Q: What does DFT-HSE06 give for an O vacancy with 2 N in place of 2 O beside it near the interface of orthorhombic Hf0.5Zr0.5O2(100) on amorphous Al2O3 (0.0 Å into the amorphous Al2O3 from interface 1) (remark: one site in one model; shallow levels aren't counted; involves a charge at which two N have bonded as N2 or its anion; the defect moves or rebonds away from this site; a nearby site is lower; a lower state of another sort isn't counted; includes a wider rearrangement of the stack; its depth differs with its charge)?
A: The stable charge state with the Fermi level at the VBM of orthorhombic Hf₀.₅Zr₀.₅O₂ is 6 e and the stable charge q for EF at the CBM of orthorhombic Hf₀.₅Zr₀.₅O₂ is -2 e.